Computed values

Within r2SCAN-D4//ωB97X-D3(BJ), the gas-phase ion-pair formation e⁻ + MoCl2(PMe3) → MoCl2⁻ + PMe3⁺ + e⁻ (remark: not checked against measurements) is found to have a thermodynamic threshold energy at 0 K of 6.97 eV.
the gas-phase dissociative electron attachment e⁻ + GeF4(NCMe) → GeF3(NCMe) + F⁻ (NCMe: acetonitrile) was studied in PBE0-D3(BJ)//ωB97X-D3(BJ) (remark: not checked against measurements), where its thermodynamic threshold energy at 0 K equals 1.84 eV.
Within PBE0-D3(BJ)//ωB97X-D3(BJ), the gas-phase dissociative ionization e⁻ + Sn(acac) → Sn⁺ + acac + 2 e⁻ (acac: acetylacetonato) (remark: not checked against measurements) is found to have a thermodynamic threshold energy at 0 K of 10.70 eV.
Within B2GP-PLYP-D3(BJ)//ωB97X-D3(BJ), the electron-induced heterolytic cleavage BO(OH) → B(OH)⁺ + O⁻ in the gas phase (remark: not checked against measurements) is found to have a thermodynamic threshold energy at 0 K of 15.88 eV.
the electron-induced heterolytic cleavage SF₂Br → SF₂⁺ + Br⁻ in the gas phase was studied in ωB97M-V//ωB97X-D3(BJ) (remark: not checked against measurements), where its thermodynamic threshold energy at 0 K equals 7.19 eV.
the gas-phase dissociative electron attachment e⁻ + SiMeF → SiMe + F⁻ was studied in PBE0-D3(BJ)//ωB97X-D3(BJ) (remark: not checked against measurements), where its thermodynamic threshold energy at 0 K equals 2.88 eV.
the gas-phase dissociative electron attachment e⁻ + Ti(NEt2)2 → Ti(NEt2)⁻ + NEt2 was studied in B2GP-PLYP-D3(BJ)//ωB97X-D3(BJ) (remark: not checked against measurements), where its thermodynamic threshold energy at 0 K equals 2.99 eV.
Within ωB97M-V//ωB97X-D3(BJ), the reaction MgF(OH)(g) + e⁻ → MgF⁻(g) + OH(g) (remark: not checked against measurements) is found to have a thermodynamic threshold energy at 0 K of 3.24 eV.
the electron-induced heterolytic cleavage CH₂ → CH⁺ + H⁻ in the gas phase was studied in CCSD(T)//ωB97X-D3(BJ) (remark: not checked against measurements), where its thermodynamic threshold energy at 0 K equals 14.15 eV.
the gas-phase dissociative electron attachment e⁻ + TaH2F3 → TaH2F2 + F⁻ was studied in CCSD(T)//ωB97X-D3(BJ) (remark: not checked against measurements), where its thermodynamic threshold energy at 0 K equals 2.42 eV.
the gas-phase dissociative electron attachment e⁻ + Hf(NMe2)2(OiPr) → Hf(NMe2)(OiPr) + NMe2⁻ was studied in r2SCAN-D4//ωB97X-D3(BJ) (remark: not checked against measurements), where its thermodynamic threshold energy at 0 K equals 3.56 eV.
Within B2GP-PLYP-D3(BJ)//ωB97X-D3(BJ), the gas-phase dissociative ionization e⁻ + Si(vinyl)Cl3 → Si(vinyl)Cl2 + Cl⁺ + 2 e⁻ (remark: not checked against measurements) is found to have a thermodynamic threshold energy at 0 K of 17.57 eV.
the gas-phase dissociative ionization e⁻ + Ir(CO)(NO) → Ir(CO)⁺ + NO + 2 e⁻ was studied in B2GP-PLYP-D3(BJ)//ωB97X-D3(BJ) (remark: not checked against measurements), where its thermodynamic threshold energy at 0 K equals 11.77 eV.
Within CCSD(T)//ωB97X-D3(BJ), the gas-phase electron-impact dissociative ionization C₂H₃F + e⁻ → CH₂⁺ + CHF + 2e⁻ (parent molecule: fluoroethylene) is found to have a thermodynamic threshold energy at 0 K of 17.23 eV.
Within PBE0-D3(BJ)//ωB97X-D3(BJ), the formation of the CO⁺/RuF₂⁻ ion pair in electron collisions with free RuF₂(CO) molecules (remark: not checked against measurements) is found to have a thermodynamic threshold energy at 0 K of 13.36 eV.
the gas-phase dissociative electron attachment e⁻ + PEt → P⁻ + C2H5 was studied in CCSD(T)//ωB97X-D3(BJ) (remark: not checked against measurements), where its thermodynamic threshold energy at 0 K equals 1.83 eV.